Q: What does r2SCAN give for the (311) surface of C15 Laves phase BaPd2 (space group Fd-3m)?
A: The surface energy is 0.91 J m⁻².